Calculated properties

crystal; symmetry; system; theory; result
MoNbTiP3; R3, rhombohedral; -; r2SCAN; electronic DOS in a window of about ±0.2 eV centered on the Fermi energy 0.175 states/eV per atom
V2ZrC2; Immm, orthorhombic; -; HSE06; "electronic DOS in a window of about ±0.2 eV centered on the Fermi energy 0.276 states/eV per atom; isotropic shear modulus μ (Hill approximation) 155.3 GPa; VRH Young's modulus 370.5 GPa; Poisson's ratio ν_H in the Hill approximation 0.193; v_L (polycrystal) 8.267 km/s; shear sound speed (polycrystalline) 5.100 km/s"
LuCuGe; P63/mmc; on the lattice of LuCuSi; r²SCAN+SOC; electronic DOS in a window of about ±0.2 eV centered on the Fermi energy 0.326 states/eV per atom
Ga3B2P3Sb2; R3m, rhombohedral; +1% equibiaxial strain in (0001); r2SCAN; "electronic DOS in a window of about ±0.2 eV centered on the Fermi energy 0.095 states/eV per atom; total energy per atom referenced to zero strain 2.101 meV atom⁻¹; average in-plane normal stress (+ tensile, − compressive) 1.741 GPa"
molybdenum diarsenide (MoAs2); C2/m, monoclinic; starting from the C2 structure; MS0; electronic DOS in a window of about ±0.2 eV centered on the Fermi energy 0.317 states/eV per atom
WTa2SiC4; P3m1, trigonal; -; r2SCAN; electronic DOS in a window of about ±0.2 eV centered on the Fermi energy 0.458 states/eV per atom
Pt6YSb; P4/mmm, tetragonal; -; optPBE-vdW; electronic DOS in a window of about ±0.2 eV centered on the Fermi energy 0.459 states/eV per atom
W2NbHfN4; P3m1, trigonal; -; LDA; electronic DOS in a window of about ±0.2 eV centered on the Fermi energy 0.457 states/eV per atom
CsCl-type AlIr; -; -; PBEsol; "electronic DOS in a window of about ±0.2 eV centered on the Fermi energy 0.266 states/eV per atom; average band velocity magnitude at E_F 3.646 10⁵ m/s"
Ta3Sb; Pm-3n, cubic; -; HSE06; electronic DOS in a window of about ±0.2 eV centered on the Fermi energy 0.261 states/eV per atom
HfPbSe3Te; P3m1; +0.8% biaxial strain in the (0001) plane; r²SCAN+rVV10; "electronic DOS in a window of about ±0.2 eV centered on the Fermi energy 0.167 states/eV per atom; total energy per atom referenced to zero strain 1.143 meV atom⁻¹; average in-plane normal stress (+ tensile, − compressive) 0.838 GPa"
LaRuCoB2; I-4m2; -; r²SCAN+rVV10; electronic DOS in a window of about ±0.2 eV centered on the Fermi energy 0.283 states/eV per atom
InZnIrZr; F-43m, cubic; +2% [110] uniaxial strain, lateral dimensions fixed; r2SCAN; "electronic DOS in a window of about ±0.2 eV centered on the Fermi energy 0.201 states/eV per atom; average band velocity magnitude at E_F 2.740 10⁵ m/s; total energy per atom referenced to zero strain 4.881 meV atom⁻¹; stress along the uniaxial loading direction (positive for tension) 4.338 GPa"
TiZrAs2; P-3m1, trigonal; -; r2SCAN; electronic DOS in a window of about ±0.2 eV centered on the Fermi energy 0.683 states/eV per atom
HfZrB2; Amm2; -; TASK; "electronic DOS in a window of about ±0.2 eV centered on the Fermi energy 0.485 states/eV per atom; average band velocity magnitude at E_F 4.612 10⁵ m/s"
CoRh3; Pm-3m, cubic; -; PBEsol; "electronic DOS in a window of about ±0.2 eV centered on the Fermi energy 1.537 states/eV per atom; average band velocity magnitude at E_F 3.438 10⁵ m/s; spin polarization ratio near the Fermi energy 4.63 %; maximum spin magnetic moment on a single atom 1.812 μ_B"